DFT results

Within rev-vdW-DF2, the reaction MoHCp2* → MoCp2* + H* on Si-terminated tetragonal MoSi2(112) is found to have a Mo-H separation at the saddle point for the dissociating bond of 2.54 Å, an imaginary frequency of the transition state (magnitude, rigid slab) of 230 1/cm, a q_ads(TS), net Bader charge of -0.95 e and a zero-point energy correction to the forward activation energy of -0.08 eV.

Within rev-vdW-DF2, the reaction MoH(NH2)Cp2* + H* → Mo(NH2)Cp2* + H2* on Mo/N-terminated β-Mo2N(001) (remark: further bonds break past the saddle) is found to have a Mo-H separation at the saddle point for the dissociating bond of 3.14 Å, a H–H distance at the transition state (forming bond) of 0.78 Å, an imaginary frequency of the transition state (magnitude, rigid slab) of 318 1/cm, a q_ads(TS), net Bader charge of -1.16 e and a zero-point energy correction to the forward activation energy of -0.01 eV.

Within rev-vdW-DF2, the MoHO₂Br + H → MoO₂Br + H₂ reaction with all species adsorbed on Mo(110) is found to have a Mo-H separation at the saddle point for the dissociating bond of 3.01 Å, a H–H distance at the transition state (forming bond) of 0.97 Å, an imaginary frequency of the transition state (magnitude, rigid slab) of 355 1/cm, a q_ads(TS), net Bader charge of -2.22 e and a zero-point energy correction to the forward activation energy of -0.06 eV.

the reaction MoH(Cp)* → Mo(Cp)* + H* on Si-terminated Mo3Si(110) was studied in rev-vdW-DF2, where its Mo-H separation at the saddle point for the dissociating bond equals 2.57 Å, its imaginary frequency of the transition state (magnitude, rigid slab) equals 473 1/cm, its q_ads(TS), net Bader charge equals 0.02 e and its zero-point energy correction to the forward activation energy equals -0.06 eV.